First-principles data

hexagonal Zr6NiBi2 (P-62m) by DFT-r2SCAN -> V_zz at the Ni nucleus 5.94 ×10²¹ V/m², EFG asymmetry parameter η at the Ni site 0.00, magnitude of the Ni quadrupole coupling constant 23.3 MHz, position of the highest-frequency peak in the nickel NQR spectrum 11.6 MHz, V_zz at the Bi nucleus 4.86 ×10²¹ V/m², EFG asymmetry parameter η at the Bi site 0.00
rhombohedral ScPuSe2 (R-3m) by DFT-r2SCAN -> V_zz at the Sc nucleus -0.18 ×10²¹ V/m², EFG asymmetry parameter η at the Sc site 0.00, magnitude of the Sc quadrupole coupling constant 0.978 MHz, position of the highest-frequency peak in the scandium NQR spectrum 0.210 MHz, V_zz at the Se nucleus 0.60 ×10²¹ V/m², EFG asymmetry parameter η at the Se site 0.00
RbY3Ag2Te6 (C2/m) by r2SCAN+rVV10 -> V_zz at the Rb nucleus -2.78 ×10²¹ V/m², EFG asymmetry parameter η at the Rb site 0.92, magnitude of the Rb quadrupole coupling constant 8.98 MHz, position of the highest-frequency peak in the rubidium NQR spectrum 5.08 MHz, V_zz at the Ag nucleus 13.2 ×10²¹ V/m², EFG asymmetry parameter η at the Ag site 0.12
trigonal CaYZn2Al2 (P-3m1) by DFT-r2SCAN -> V_zz at the Ca nucleus -1.66 ×10²¹ V/m², EFG asymmetry parameter η at the Ca site 0.00, magnitude of the Ca quadrupole coupling constant 1.63 MHz, position of the highest-frequency peak in the calcium NQR spectrum 0.350 MHz, V_zz at the Y nucleus 1.00 ×10²¹ V/m², EFG asymmetry parameter η at the Y site 0.00
tetragonal Y2Pt9Ge (P4/mmm) by DFT-r2SCAN -> V_zz at the Y nucleus 0.59 ×10²¹ V/m², EFG asymmetry parameter η at the Y site 0.00, V_zz at the Ge nucleus -1.41 ×10²¹ V/m², EFG asymmetry parameter η at the Ge site 0.00, magnitude of the Ge quadrupole coupling constant 6.70 MHz, position of the highest-frequency peak in the germanium NQR spectrum 1.12 MHz
monoclinic HfZrCoSi2 (C2/m) by DFT-r2SCAN -> V_zz at the Hf nucleus 6.66 ×10²¹ V/m², EFG asymmetry parameter η at the Hf site 0.11, magnitude of the Hf quadrupole coupling constant 543 MHz, position of the highest-frequency peak in the hafnium NQR spectrum 116 MHz, V_zz at the Zr nucleus 4.42 ×10²¹ V/m², EFG asymmetry parameter η at the Zr site 0.68
tetragonal Ba3In2O5Cl2 (I4/mmm) by DFT-r2SCAN -> V_zz at the In nucleus 7.54 ×10²¹ V/m², EFG asymmetry parameter η at the In site 0.00, magnitude of the In quadrupole coupling constant 141 MHz, position of the highest-frequency peak in the indium NQR spectrum 23.5 MHz, V_zz at the Cl nucleus 1.96 ×10²¹ V/m², EFG asymmetry parameter η at the Cl site 0.00
NbCo3In2 (P4/mmm) by DFT-r2SCAN -> V_zz at the Nb nucleus 5.77 ×10²¹ V/m², EFG asymmetry parameter η at the Nb site 0.00, magnitude of the Nb quadrupole coupling constant 44.7 MHz, position of the highest-frequency peak in the niobium NQR spectrum 7.44 MHz, V_zz at the In nucleus -5.82 ×10²¹ V/m², EFG asymmetry parameter η at the In site 0.00